Calculated properties

r2SCAN+rVV10 and r2SCAN gives MgHg3Te4 (space group P-43m) (remark: signs depend on the cell's orientation) a piezoelectric matrix element e14 (stress-charge form) of 0.10 C/m2.
r2SCAN+U and HSE06 gives K₂VO(P₂O₇) (space group P4bm, No. 100) (remark: signs depend on the cell's orientation) a piezoelectric matrix element e15 (stress-charge form) of 0.23 C/m2, a piezoelectric matrix element e31 (stress-charge form) of -0.01 C/m2 and a piezoelectric matrix element e33 (stress-charge form) of 0.24 C/m2.
DFT (r2SCAN) gives Sr6Ta2O11 (space group P1) (remark: signs depend on the cell's orientation) a piezoelectric matrix element e21 (stress-charge form) of 0.04 C/m2, a piezoelectric matrix element e22 (stress-charge form) of -0.17 C/m2, a piezoelectric matrix element e23 (stress-charge form) of 0.08 C/m2, a piezoelectric matrix element e24 (stress-charge form) of -0.01 C/m2, a piezoelectric matrix element e25 (stress-charge form) of -0.09 C/m2 and a piezoelectric matrix element e26 (stress-charge form) of -0.03 C/m2.
DFT (r2SCAN) predicts that YAgS₂ (space group P3m1, No. 156) (remark: signs depend on the cell's orientation) has a piezoelectric matrix element e15 (stress-charge form) of 0.35 C/m2, a piezoelectric matrix element e22 (stress-charge form) of -0.38 C/m2, a piezoelectric matrix element e31 (stress-charge form) of 0.06 C/m2 and a piezoelectric matrix element e33 (stress-charge form) of -0.19 C/m2.
DFT (r2SCAN) gives GeSiS4 (space group I-4) (remark: signs depend on the cell's orientation) a piezoelectric matrix element e14 (stress-charge form) of 0.01 C/m2, a piezoelectric matrix element e15 (stress-charge form) of 0.01 C/m2, a piezoelectric matrix element e31 (stress-charge form) of -0.01 C/m2 and a piezoelectric matrix element e36 (stress-charge form) of 0.15 C/m2.
DFT (r2SCAN) gives 21H-silicon carbide (remark: signs depend on the cell's orientation) a piezoelectric matrix element e15 (stress-charge form) of 0.03 C/m2, a piezoelectric matrix element e22 (stress-charge form) of -0.01 C/m2, a piezoelectric matrix element e31 (stress-charge form) of 0.00 C/m2 and a piezoelectric matrix element e33 (stress-charge form) of 0.02 C/m2.
r2SCAN+rVV10 and r2SCAN predicts that BaAg2GeSeS3 (space group P1) (remark: signs depend on the cell's orientation) has a piezoelectric matrix element e21 (stress-charge form) of 0.05 C/m2, a piezoelectric matrix element e22 (stress-charge form) of -0.13 C/m2, a piezoelectric matrix element e23 (stress-charge form) of -0.03 C/m2, a piezoelectric matrix element e24 (stress-charge form) of 0.06 C/m2, a piezoelectric matrix element e25 (stress-charge form) of 0.03 C/m2 and a piezoelectric matrix element e26 (stress-charge form) of 0.04 C/m2.
DFT (r2SCAN) predicts that La₃AgSiSe₇ (space group P6₃, No. 173) (remark: signs depend on the cell's orientation) has a piezoelectric matrix element e14 (stress-charge form) of 0.09 C/m2, a piezoelectric matrix element e15 (stress-charge form) of 0.24 C/m2, a piezoelectric matrix element e31 (stress-charge form) of 0.37 C/m2 and a piezoelectric matrix element e33 (stress-charge form) of -0.48 C/m2.
r2SCAN+rVV10 and r2SCAN predicts that β-K₂Hg₃Ge₂S₈ (remark: signs depend on the cell's orientation) has a piezoelectric matrix element e34 (stress-charge form) of 0.10 C/m2 and a piezoelectric matrix element e36 (stress-charge form) of 0.03 C/m2.
r2SCAN+rVV10 and HSE06 gives K₆CoSe₄ (space group P6₃mc, No. 186) (remark: signs depend on the cell's orientation) a piezoelectric matrix element e15 (stress-charge form) of 0.04 C/m2, a piezoelectric matrix element e31 (stress-charge form) of 0.16 C/m2 and a piezoelectric matrix element e33 (stress-charge form) of -0.41 C/m2.
r2SCAN+rVV10 and r2SCAN gives MgGa₂Te₂Se₂ (space group C2, No. 5) (remark: signs depend on the cell's orientation) a piezoelectric matrix element e34 (stress-charge form) of 0.06 C/m2 and a piezoelectric matrix element e36 (stress-charge form) of 0.00 C/m2.
r2SCAN and HSE06 gives CsCrP₂S₇ (space group C2, No. 5) (remark: signs depend on the cell's orientation) a piezoelectric matrix element e34 (stress-charge form) of -0.04 C/m2 and a piezoelectric matrix element e36 (stress-charge form) of 0.09 C/m2.